First-principles data

TlAg2CdCl8 (P2/m); r²SCAN+rVV10; b-axis hole mass m$_{h}$,b 3.2 m₀; hole eff. mass (4° from [101]) 7.4 m₀; hole eff. mass (8° from [10$\bar{1}$]) 43 m₀
BaN$_{2}$Si (Pnma); DFT (r2SCAN); b-axis hole mass m$_{h}$,b 0.40 m₀; hole effective mass along the c axis 0.97 m₀; a-axis hole effective mass 1.9 m₀
BaClO$_{2}$Sb (Cmcm); DFT (r2SCAN); a-axis hole effective mass 1.9 m₀; hole effective mass along the c axis 2.5 m₀; b-axis hole mass m$_{h}$,b 22 m₀
C4H6LiN3O6 (P-1); r²SCAN+rVV10; m$_{h}$ at 2° to [001] 2.9 m₀; hole eff. mass (14° from [1$\bar{1}$0]) 32 m₀
CsRhTe2 (R-3m); r²SCAN+rVV10; hole effective mass in the ab plane 1.1 m₀; hole effective mass along the c axis 0.94 m₀
IrAsS (Pca21); DFT (r2SCAN); a-axis hole effective mass 0.75 m₀; hole effective mass along the c axis 0.76 m₀; b-axis hole mass m$_{h}$,b 0.85 m₀
thallium magnesium aluminum chloride TlMgAlCl₆ (P312); r²SCAN+rVV10; hole effective mass in the ab plane 1.4 m₀; hole effective mass along the c axis 0.46 m₀
LiMgN (Pnma); DFT (r2SCAN); b-axis hole mass m$_{h}$,b 0.84 m₀; hole effective mass along the c axis 1.8 m₀; a-axis hole effective mass 4.9 m₀
KMo$_{2}$O$_{8}$Y (P$\bar{3}$m1); DFT (r2SCAN); hole effective mass in the ab plane 3.3 m₀; hole effective mass along the c axis 5.8 m₀
Ga$_{2}$Li$_{2}$SSe$_{3}$ (C2); DFT (r2SCAN); hole eff. mass (12° from a) 0.41 m₀; b-axis hole mass m$_{h}$,b 1.2 m₀; effective mass of holes at 12° to the ab-plane normal 2.2 m₀
RbTlO (C2/m); r²SCAN+rVV10; m$_{h}$* (15° from a*) 0.99 m₀; b-axis hole mass m$_{h}$,b 2.1 m₀; m$_{h}$ at 15° to [001] 3.6 m₀
LiFeV(PO4)2(OH)2 (P1); r²SCAN+U; m$_{h}$ at 6° to [001] 4.2 m₀; hole effective mass m$_{h}$* at 11° from [010] 12 m₀
sodium cerium manganese chloride Na₂CeMnCl₈ (P2/m); r²SCAN+U+rVV10; effective hole mass m$_{h}$ parallel to [101] 1.3 m₀; b-axis hole mass m$_{h}$,b 4.1 m₀
C$_{7}$H$_{11}$NO$_{7}$ (P2$_{1}$); r²SCAN+rVV10; b-axis hole mass m$_{h}$,b 8.5 m₀; hole eff. mass (2° from a) 8.8 m₀
GdHCl2 (P63/mmc); r²SCAN+rVV10; hole effective mass in the ab plane 2.2 m₀; hole effective mass along the c axis 1.4 m₀
FeKNO$_{7}$P (P$\bar{1}$); r²SCAN+U; hole effective mass m$_{h}$* at 3° from [010] 2.2 m₀; hole eff. mass (2° from a) 19 m₀